DFT results

According to GGA-PBEsol, Hg incorporated on the Sc sublattice in SrSc<sub>2</sub>O<sub>4</sub> (Fd-3m, cubic) (substituted fraction x = 1/8) has a substitutional energy of 9.25 eV.